Simulation summary

Q: What does ωB97M-V/C-PCM//B3LYP-D4 give for neutral aqueous hydrolysis of Si(OSiH3)F2–OSiH3 (a cluster mimicking SiO2) at the Si–O bond (without additional explicit water molecules, etchant 1 mol L⁻¹, direct path (no adduct)) (remark: this method missed its lab check; the change with temperature is unreliable)?
A: The log10 of the Eyring rate per bond in s⁻¹ (80 °C, in pure water) is -6.9 and the log10 of the Eyring rate per bond in s⁻¹ (160 °C, in pure water) is -4.2.

Task: estimate the LC-ωPBE-D3(BJ)/SMD//B3LYP-D4 result for the aqueous cleavage of the Si-O bond of Si(CH2OH)(OH)2-OSiH3 (a cluster model of a low-k film or a silane's monolayer) by H3PO4 (3 further explicit waters, etchant at 1 mol/L, associative path) (remark: this method missed its lab check; the change with temperature is unreliable).
Answer: log10 of the Eyring rate per bond in s⁻¹ (80 °C, 1 mol/L of etchant) 1.6 and log10 of the Eyring rate per bond in s⁻¹ (160 °C, 1 mol/L of etchant) 1.5

Q: What does DLPNO-CCSD(T)/CBS//B3LYP-D4 plus ωB97M-V/SMD solvation give for the Si-Si cleavage reaction between F⁻(aq) and the Si(SiH3)F2-SiH3 cluster model of silicon (1 extra explicit H2O, 1 M etchant, associative mechanism) (remark: this method missed its lab check; the change with temperature is unreliable; rough, as its top isn't a saddle; with so few waters the barrier may be far off)?
A: The log10 of the Eyring rate per bond in s⁻¹ (80 °C, 1 mol/L of etchant) is 3.7.

Task: estimate the LC-ωPBE-D3(BJ)/SMD//B3LYP-D4 result for the wet chemical oxidation of the Ge-Si bond in SiGe (cluster model GeH2(SiH3)-SiH3) by aqueous H2O2 (explicit solvation by 2 extra waters, 1 molar etchant, oxidation in more than one elementary step) (remark: this method missed its lab check; the change with temperature is unreliable; ωB97M-V's barriers for Ge and SiGe are far above those from measured etch rates).
Answer: log10 of the Eyring rate per bond in s⁻¹ (80 °C, 1 mol/L of etchant) -12.1

Q: What does LC-ωPBE-D3(BJ)/SMD//B3LYP-D4 give for Si–N bond cleavage in the silicon nitride cluster model Si(NH2)2(OH)-N(SiH3)2 by HF with HCl in aqueous solution (with 3 extra water molecules treated explicitly, 1 mol L⁻¹ preassembled etchant, via an associative pathway) (remark: this method missed its lab check; the change with temperature is unreliable; probably overstates the barrier, as another protonated group would leave first; ωB97M-V's Si-N barriers are far below those from measured etch rates)?
A: The log10 of the Eyring rate per bond in s⁻¹ (80 °C, 1 mol/L of preassociated etchant) is 4.6.

Task: estimate the PBE0-D3(BJ)/SMD//B3LYP-D4 result for HCl-mediated Ti–O bond scission in the TiO2 model cluster Ti(OH)3-OTi(OH)3 in water (reactants plus 3 explicit H2O, preformed etchant complex conc. 1 M, incoming group attaches to the metal first) (remark: this method missed its lab check; the change with temperature is unreliable; the metal has fewer neighbors than in many solids, so may react far more easily than its film; the metal may hold too few waters; ωB97M-V's barriers on metals are below measured ones; forms with a further bridge, which can be much lower, were left out).
Answer: log10 of the Eyring rate per bond in s⁻¹ (80 °C, 1 mol/L of preassociated etchant) 4.0

Q: What does ωB97M-V/C-PCM//B3LYP-D4 give for the aqueous oxidation of the Si-Ge bond of SiH2(GeH3)-GeH3 (a cluster model of SiGe) by HOCl (3 further explicit waters, etchant at 1 mol/L, one-step oxidation) (remark: this method missed its lab check; the change with temperature is unreliable; only the oxidant's O transfer was searched, and its Cl transfer may be much faster; ωB97M-V's barriers for Ge and SiGe are far above those from measured etch rates)?
A: The log10 of the Eyring rate per bond in s⁻¹ (80 °C, 1 mol/L of etchant) is -6.5.

Q: What does ωB97M-V/C-PCM//B3LYP-D4 give for H3PO4-mediated Y–O bond scission in the Y2O3 model cluster YF2(H2O)-OY(OH)2(H2O) in water (microsolvated by 3 extra waters, 1 mol/L etchant, metal binds the entering ligand first) (remark: this method missed its lab check; the change with temperature is unreliable; rough, as its top isn't a saddle; the metal has fewer neighbors than in many solids, so may react far more easily than its film; the metal may hold too few waters; ωB97M-V's barriers on metals are below measured ones; forms with a further bridge, which can be much lower, were left out)?
A: The log10 of the Eyring rate per bond in s⁻¹ (80 °C, 1 mol/L of etchant) is 3.0 and the log10 of the Eyring rate per bond in s⁻¹ (160 °C, 1 mol/L of etchant) is 4.4.

Task: estimate the ωB97M-V/C-PCM//B3LYP-D4 result for the aqueous cleavage of the Si-Ge bond of Si(GeH3)2(OH)-GeH3 (a cluster model of SiGe) by acid hydrolysis with H3O⁺ (3 further explicit waters, etchant at 1 mol/L, direct path with no adduct) (remark: this method missed its lab check; the change with temperature is unreliable; probably too high, as the hydronium must stay beside the bond; ωB97M-V's barriers for Ge and SiGe are far above those from measured etch rates).
Answer: log10 of the Eyring rate per bond in s⁻¹ (80 °C, 1 mol/L of etchant) -13.5 and log10 of the Eyring rate per bond in s⁻¹ (160 °C, 1 mol/L of etchant) -10.7

Task: estimate the ωB97M-V/C-PCM//B3LYP-D4 result for the Ge-Ge bond of the germanium cluster model GeH2(OH)-GeH3 undergoing oxidation by H2O2 plus HCl in aqueous solution (3 additional explicit water molecules, 1 M preassociated etchant, stepwise oxidation) (remark: this method missed its lab check; the change with temperature is unreliable; probably too high, as this functional overestimates saddles with a long O-O bond; ωB97M-V's barriers for Ge and SiGe are far above those from measured etch rates).
Answer: log10 of the Eyring rate per bond in s⁻¹ (80 °C, 1 mol/L of preassociated etchant) -3.9

Q: What does ωB97M-V/C-PCM//B3LYP-D4 give for the Si–H bond-breaking reaction of the model silicon cluster Si(SiH3)3-H with OH⁻ in water (1 M etchant, no further explicit water, associative path) (remark: this method missed its lab check; the change with temperature is unreliable; with so few waters the barrier may be far off)?
A: The log10 of the Eyring rate per bond in s⁻¹ (80 °C, 1 mol/L of etchant) is 6.2.

Task: estimate the LC-ωPBE-D3(BJ)/SMD//B3LYP-D4 result for Ge–Ge scission by HF in aqueous media (germanium modeled as the Ge(GeH3)(OH)2–GeH3 cluster) (without additional explicit water molecules, etchant 1 mol L⁻¹, direct path (no adduct)) (remark: this method missed its lab check; the change with temperature is unreliable; ωB97M-V's barriers for Ge and SiGe are far above those from measured etch rates).
Answer: log10 of the Eyring rate per bond in s⁻¹ (80 °C, 1 mol/L of etchant) -14.5